{"compound": "bare CoSi2(111), ending in a Si-Co-Si trilayer", "system": "surface Co atom (bonded to 7 Si, and to O of the adsorbate; 0.5 Å below the adsorbate-free surface's top heavy atom; one of 2 alike) beside intact adsorbed O3, coverage 0.91 per nm²", "method": "r²SCAN ΔSCF on r²SCAN+rVV10 geometries", "remark": "its lab check passed, but had no case like this; its calibration, in a metal, may not carry over; at best metastable, as a reacted form is lower", "Co 2p3/2 BE (vs. E_F, one-point calibration to experiment) [eV]": 778.31}
{"compound": "pristine Co(0001)", "system": "surface Co atom (bonded to 9 Co, and to I of the adsorbate; level with the adsorbate-free surface's top heavy atom; one of 6 alike) beside reacted SiH2I2 (split into SiH (on Co), H (on Co) and 2 × I (on Co)), adsorbate coverage of 1.19 per nm²", "method": "PBEsol ΔSCF on r²SCAN+rVV10 geometries", "remark": "its lab check passed, but had no case like this; its calibration, in a metal, may not carry over; other products may be lower; about the mean of a spin-split line", "Co 2p3/2 BE (vs. E_F, one-point calibration to experiment) [eV]": 778.18}